Compound & Symmetry & System & Functional & Remark & Result \\
\hline
BNbNi & No. 63 & - & r2SCAN & without LO-TO splitting & ω$_{max}$(Γ) 789 cm⁻¹ \\
BiMgO$_5$V & No. 14 & - & r2SCAN & - & one-dimensional r.m.s. amplitude of vibration of bismuth atoms at 298 K 0.079 angstrom; one-dimensional r.m.s. amplitude of vibration of magnesium atoms at 298 K 0.082 angstrom; one-dimensional r.m.s. amplitude of vibration of vanadium atoms at 298 K 0.071 angstrom; one-dimensional r.m.s. amplitude of vibration of oxygen atoms at 298 K 0.098 angstrom \\
MoO$_8$P$_2$Sn & No. 12 & - & r²SCAN+U & has imaginary modes; without LO-TO splitting & ω$_{max}$(Γ) 1173 cm⁻¹ \\
Al$_2$GaV & No. 139 & - & r2SCAN & - & Tc with μ* = 0.10 0.00 K; Tc with μ* = 0.16 0.00 K \\
K$_2$MnO$_{11}$U$_3$ & No. 167 & - & r²SCAN+U and HSE06 & - & max. polar LO freq. 814 cm⁻¹ \\
Hg3BeS4 & I-42m & - & HSE06+SOC & - & Seebeck coefficient S of the undoped material at 900 K -520 μV K⁻¹ \\
As$_2$BaO$_8$Zr & No. 12 & valence-band holes & r²SCAN+SOC & - & Seebeck coefficient (1e+18 cm⁻³ doping, 900 K) 835 μV K⁻¹; Seebeck coefficient (1e+19 cm⁻³ doping, 900 K) 637 μV K⁻¹; Seebeck coefficient (1e+20 cm⁻³ doping, 900 K) 439 μV K⁻¹; Seebeck coefficient (1e+21 cm⁻³ doping, 900 K) 242 μV K⁻¹ \\
IrO$_6$ScSr$_3$ & No. 167 & at 600 kelvin & r2SCAN & - & phonon frequency at 50% of cumulative κ$_{lat}$ (grain size 100 nm) 85 cm⁻¹; phonon frequency at 90% of cumulative κ$_{lat}$ (grain size 100 nm) 276 cm⁻¹ \\
Ca$_2$MgMoN$_4$ & No. 31 & valence-band holes & r²SCAN+SOC & - & Seebeck coefficient (1e+18 cm⁻³ doping, 600 K) 724 μV K⁻¹; Seebeck coefficient (1e+19 cm⁻³ doping, 600 K) 526 μV K⁻¹; Seebeck coefficient (1e+20 cm⁻³ doping, 600 K) 329 μV K⁻¹; Seebeck coefficient (1e+21 cm⁻³ doping, 600 K) 150 μV K⁻¹ \\
AgGaTeSe & Cc & - & r²SCAN+SOC & The undoped crystal's own electrons and holes change the coefficient by 10 μV/K or more up to 10¹⁸ per cm³ at 900 K, and the second set's often at heavier doping and lower temperature too. Those values hang on the gap, and on giving electrons and holes the same relaxation time. r2SCAN usually makes a gap too narrow. HSE06 gives these bands a gap of 1.20 eV & conductivity-to-relaxation-time ratio (undoped, most conductive direction, 600 K) 0.0028 ×10¹⁸ per Ω m s; conductivity-to-relaxation-time ratio (undoped, most conductive direction, 900 K) 0.055 ×10¹⁸ per Ω m s; intrinsic conductivity per relaxation time σ/τ at 600 K along the second most conductive axis 0.0023 ×10¹⁸ per Ω m s; intrinsic conductivity per relaxation time σ/τ at 900 K along the second most conductive axis 0.048 ×10¹⁸ per Ω m s; σ$_3$/τ (undoped, 600 K) 0.0023 ×10¹⁸ per Ω m s; σ$_3$/τ (undoped, 900 K) 0.047 ×10¹⁸ per Ω m s \\
C$_4$H$_8$MnN$_2$O$_6$ & No. 15 & - & r²SCAN+U+rVV10 & - & one-dimensional r.m.s. amplitude of vibration of nitrogen atoms at 298 K 0.187 angstrom; one-dimensional r.m.s. amplitude of vibration of hydrogen atoms at 298 K 0.245 angstrom; one-dimensional r.m.s. amplitude of vibration of manganese atoms at 298 K 0.129 angstrom; one-dimensional r.m.s. amplitude of vibration of carbon atoms at 298 K 0.161 angstrom; one-dimensional r.m.s. amplitude of vibration of oxygen atoms at 298 K 0.168 angstrom \\
AuInS$_3$Sn & No. 63 & n-type conduction & r²SCAN+SOC & The undoped crystal's own electrons and holes change the coefficient by 10 μV/K or more up to 10¹⁸ per cm³ at 900 K, and the second set's often at heavier doping and lower temperature too. Those values hang on the gap, and on giving electrons and holes the same relaxation time. r2SCAN usually makes a gap too narrow. HSE06 gives these bands a gap of 1.26 eV & Seebeck coefficient (1e+18 cm⁻³ doping, 600 K) -625 μV K⁻¹; Seebeck coefficient (1e+19 cm⁻³ doping, 600 K) -428 μV K⁻¹; Seebeck coefficient (1e+20 cm⁻³ doping, 600 K) -235 μV K⁻¹; Seebeck coefficient (1e+21 cm⁻³ doping, 600 K) -82 μV K⁻¹ \\
Ni8Ge & I4/mmm & - & r2SCAN & - & average on-site harmonic force constant for nickel 156 N/m; average on-site harmonic force constant for germanium 143 N/m \\
RhSbSe & No. 198 & - & r2SCAN & - & fixed-lattice dE_CBM/dT at room temperature -0.13 meV/K; CBM ZPR (fixed lattice) -21 meV; fixed-lattice ΔE$_{CBM}$(300 K) -49 meV \\
Ca$_3$STe$_2$ & No. 164 & - & r²SCAN+rVV10 and r²SCAN & - & dimensionless Fröhlich coupling strength for electrons 1.22; electron polaron binding energy E$_p$ 40 meV; electron polaron effective mass 0.49 m₀; Fröhlich polaron coupling constant for holes 1.34; binding energy of the hole polaron 44 meV; hole effective mass including the polaron correction 0.71 m₀ \\
O$_7$Sn$_2$Tm$_2$ & No. 227 & - & r2SCAN & - & average on-site harmonic force constant for thulium 175 N/m; average on-site harmonic force constant for tin 473 N/m; average on-site harmonic force constant for oxygen 218 N/m \\